First-principles data

| Crystal | Case | Functional | Remark | E_vac − E_CBM [eV] |
|---|---|---|---|---|
| MoSSe | freestanding sheet, +2% equibiaxial in-plane strain | rSCAN | doubtful | 4.3 |
| Bi2Te3 (bismuth telluride) | freestanding sheet | DFT (PBE) | - | 4.5 |
| MoSe2 (molybdenum diselenide) | freestanding sheet | DFT (PBE) | - | 3.9 |
| CdTeMoO6 | sheet, +3% uniaxial strain in its plane, at right angles to a shortest lattice vector, other dimensions held | DFT (PBEsol) | - | 4.8 |
| InBiS3 | freestanding sheet, in the BiInSe3 lattice | PBE+D3(BJ) | doubtful | 5.2 |
| MoSeTe | freestanding sheet, +3.6% equibiaxial in-plane strain | HSE06@PBE | - | 4.0 |
| HfO2 (hafnium oxide) | freestanding sheet | HSE06 hybrid DFT | - | 2.4 |
| GeSn3O4 | sheet | DFT (PBE) | - | 2.8 |